Calculated properties

- (100) silicon with a 2×1 dimer reconstruction and every dimer atom singly H-terminated, etch step (*Si)2(*SiH)Si(OH) + H2O(g) + NH3(g) → (*Si)(*SiH)Si(OH)2 + *SiH + NH3(g) (H2O breaking the Si-Si back bond, with NH3 as the proton's relay), A_cell = 1.18 nm²: r2SCAN+rVV10 new Si-O bond length in the product 1.65 angstrom, new Si-H bond length in the product 1.49 angstrom
- slab model of the tetragonal Hf₀.₅Zr₀.₅O₂ (101) surface (P42/nmc, free-standing, 6 cation layers), indexed using lattice parameters 3.6, 3.6 and 5.2 Å, alternating planes of hafnium and zirconium, uptake of 2 H₂O per 45 Å² cell on each face: r2SCAN+rVV10 (remark: not checked against measurements) surface stress f along the 7.16 Å cell axis (f > 0 for tension) 2.68 N/m, surface stress τ transverse to the 7.16 Å unit-cell edge (τ > 0 tensile) 3.44 N/m, magnitude of the shear component of the surface stress along the 7.16 Å axis 0.27 N/m
- a-InGaZnO₄ (cooling rate 270 K/ps), Zn atom (bonded to 5 O at 1.93 to 2.50 Å), defect-free quenched configuration #2: LAK on r2SCAN geometries (remark: such values missed their lab check; a learned potential made the glass) ⁶⁷Zn NMR quadrupolar coupling parameter C_Q 25.5 MHz
- low-cristobalite SiO₂ (101) facet terminated by single silanols at 4.9/nm², C atom (in a molecule with no bond to the surface; bonded to 3 H and C; one of 2 alike) of intact adsorbed acetylacetone (enol), at a coverage of 0.61/nm²: PBEsol ΔSCF on r2SCAN+rVV10 geometries (remark: not checked against measurements) shift in carbon 1s binding energy from that of carbon bonded to 3 H and one C and lying 1.50 Å from its heavy neighbour in gaseous acetylacetone (Hacac) -0.08 eV
- gallium(III) phosphide, Si substituting for Ga, charge state +1, free-carrier scattering neglected, defect concentration 1 × 10²⁰ cm⁻³, T = 300 K, RTA: PBEsol (partly with r2SCAN force constants) + T-matrix and Boltzmann transport (remark: the same calculation in r2SCAN missed its lab check on dopants that give free carriers; the defect's scattering is probably a little low) frequency below which phonons contribute 50% of κ_L 1.8 THz, cutoff phonon mean free path for 50% accumulation of κ_lat 670 nm
- cyclo[CH₂CH₂CH₂CH₂CH]/NiSi₂(111) adsorption system (Si-terminated surface): r2SCAN+rVV10//rev-vdW-DF2 (remark: the same calculation in rev-vdW-DF2 missed its lab check) E_form using CH₄ gas and H₂ gas as references 3.27 eV
- Rh(CH₂CCH₂)(CO)₂* → Rh(CO)₂* + CH₂CCH₂* on Si-terminated RhSi(011) (MnP type, lattice parameters b < a < c): optB88-vdW//rev-vdW-DF2 (remark: the same calculation in rev-vdW-DF2 missed its lab check) activation energy from the adsorbed reactant 0.96 eV
- the gas-phase reaction ZnH(OEt) → ZnH(OH) + C2H4: transition-state theory on ωB97M(2)//PBE0-D3(BJ) (remark: not checked against measurements) log10 of the high-pressure-limit rate constant in s⁻¹ at 200 °C -14.9, log10 of the high-pressure-limit rate constant in s⁻¹ at 300 °C -9.9, log10 of the high-pressure-limit rate constant in s⁻¹ at 400 °C -6.4
- hydroxylated anatase TiO2(001), with 4.7 terminal OH per nm², reaction O-H* + Hf(NMe2)4 → O-Hf(NMe2)3* + HNMe2 (first ligand exchange), 1.28 nm² cell: rev-vdW-DF2//r2SCAN+rVV10 (remark: not checked against measurements) ΔE_rxn from the separated reactants to the separated products -1.54 eV, reaction energy from separated reactants to adsorbed products, before desorption -2.01 eV, E_des (product) 0.47 eV
- otherwise H-terminated 4H-SiC(0001) with bilayer steps, reaction SiH3* + H* → SiH2* + H2(g) (elimination from an adsorbed fragment; the group's H leaves with the other site's H, and its Si atom bonds to that site) at an atom of a step's edge and the lower terrace's nearest (C-SiH3 and Si-H), in-plane supercell area 2.62 nm²: HSE06-D3(BJ)//r2SCAN+rVV10 (remark: not checked against measurements) reaction energy to the separated products 0.71 eV, energy of reaction to the adsorbed products (desorption not included) 0.65 eV, E_des (product) 0.06 eV
- amorphous In-Ga-Zn oxide (In:Ga:Zn = 1:1:4), O atom (neighbours Ga at 1.87 Å (which has 4 O), Zn at 1.95 Å (4 O), Zn at 2.03 Å (5 O), Zn at 2.20 Å (5 O); 3.74 Å from the defect) at an O vacancy (charge +2; the missing O was bonded to 1 In, 1 Ga and 1 Zn; nearest metals Ga at 1.9 Å, In at 2.1 Å, Zn at 2.3 Å, Zn at 3.2 Å and Zn at 3.3 Å): HSE06 on r2SCAN geometries (remark: such values missed their lab check; a learned potential made the glass; includes a lasting rearrangement of the glass) ¹⁷O NMR quadrupolar coupling parameter C_Q 1.02 MHz, electric field gradient asymmetry parameter 0.84
- antipolar Pbca HfO₂ (100) slab in vacuum (6 cation layers), indexing cell 10.0 × 5.2 × 5.0 Å, biaxial strain: -1.5%, adsorbates: none: r2SCAN+rVV10 (remark: not checked against measurements) average Bader charge per cation in cation layer 1 from the higher-E_vac surface 2.59 e, average Bader charge per cation in cation layer 2 from the higher-E_vac surface 2.64 e, average Bader charge per cation in cation layer 3 from the higher-E_vac surface 2.66 e, average Bader charge per cation in cation layer 4 from the higher-E_vac surface 2.66 e, average Bader charge per cation in cation layer 5 from the higher-E_vac surface 2.65 e, average Bader charge per cation in cation layer 6 from the higher-E_vac surface 2.57 e
- YAG (yttrium aluminum garnet), Sb substituting for Al, lattice site of multiplicity 16 and Wyckoff letter a, bonded to 6 O, bond lengths averaging 1.92 Å: DD-RSH-CAM (remark: a further charge may be stable) highest stable charge state 2 e, minimum stable charge q_min 0.00 e
- NH₂/NH-terminated amorphous Si₃N₄ (4.3 NH₂/nm², 4.3 NH/nm²), reaction [C4H7O2]* + MoO2Cl2 → Cl* + [C4H7O2]MoO2Cl at a full inhibitor layer of butanoic acid (bound by nPrCOOH + NH2* → C4H7O2* + NH3; 4.3 per nm²), 1.16 nm² surface unit cell, gas-phase pressure of 10 Pa: transition-state theory on rev-vdW-DF2//r2SCAN+rVV10 (remark: not checked against measurements; a higher saddle may lie on the way; from a constrained structure, not a true saddle; its edge-sharing tetrahedra may be unusually reactive; one patch of a glass that a learned potential made; other bonds change too; the slab has a lower form; the true top may be higher; with estimated vibrations) log10[k(400 °C)/s⁻¹] for the adsorbed precursor state reacting -11.4
- Mg-doped rutile TiO₂ with 1 Mg replacing Ti and 1 O vacancy per 8 formula units, coherent (110) epitaxy on RuO₂, most stable of the configurations tested, P1, ideal rutile setting with a ≤ b, single-domain state at 0 K, strain held fixed: DFT (PBEsol) (remark: the same calculation in r2SCAN+rVV10 missed its lab check; for one orientation of the dopants; the cell is polar, so this may be a frozen ferroelectric's response; undoped rutile TiO2 comes out much too soft) smallest principal component of the static permittivity tensor 53.3, principal static dielectric constant ε_2 (ε_1 ≤ ε_2 ≤ ε_3) 94.5, static dielectric constant ε_s (largest principal component) 238
- cyclo[C(CH)CHCHCHCHCH]* + O* → cyclo[C(C)CHCHCHCHCH]* + OH* on Mo(110): rev-vdW-DF2 (remark: this method missed its lab check) activation energy E_a (reference: reactants adsorbed separately) 1.31 eV